Formula, Symmetry, Case, Theory, Remark, Result, experiment
VW3N4, Imm2, "(100) surface, 5.7 Å film", r2SCAN meta-GGA, -, electronic density of states near the Fermi level (within about 0.2 eV) 0.515 states/eV per atom, -
Al₅As₇Ga₃Sb, No. 8, "Sn_Ga defect (site 2 of 3), sublattice concentration 1/6", HSE06 hybrid DFT, doubtful, substitutional energy 1.80 eV, -
Cr8N, P42/mnm, "(100) surface, 4.1 Å film", DFT (PBEsol), -, workfunction 4.89 eV, -
zirconium dioxide (ZrO₂), No. 29, "Cd_Zr defect, 25% Cd doping", WC, -, total spin magnetic moment of the cell 2 μB; largest on-site spin moment 0.328 μB, -
2H-WS2, P63/mmc, "Si substituting for S, 1 in 16", DD-r²SCANH, "doubtful: a hybrid seldom loses a moment, so this one has probably kept a false state from its start", calculated width of the largest electronic gap close to EF 0.389 eV; calculated ε(lowest unoccupied) − ε(highest occupied) 0.389 eV; total spin magnetic moment of the cell 0.000 μB; largest on-site spin moment 0.017 μB, "undoped WS2 (P63/mmc): band gap = 1.32 eV (indirect, bulk)"
InGaZnO4, R3m, "(11-20) surface, 8.3 Å film", r2SCAN meta-GGA, -, calculated minimum direct band gap 1.999 eV, bulk InGaZnO4 (R-3m): band gap = 3.5 eV (single crystal)
Ti₄AuIn₃ intermetallic, No. 123, "(1 1 0)-oriented surface, 4.2 Å thick", r2SCAN meta-GGA, -, electronic density of states near the Fermi level (within about 0.2 eV) 1.709 states/eV per atom, -
ScTi4Ir5, P4/mmm, -, r2SCAN meta-GGA, -, electronic density of states near the Fermi level (within about 0.2 eV) 0.739 states/eV per atom, -